orthorhombic PbSe (space group Cmcm), free-standing 2D crystal, 1 layer
functional: HSE06@PBE
remark: doubtful: the k-points may have missed a band edge, or a crossing of bands
computed minimum direct band gap: 1.829 eV
observed: bulk PbSe (rocksalt, Fm-3m): smallest direct gap 0.29 eV (300 K)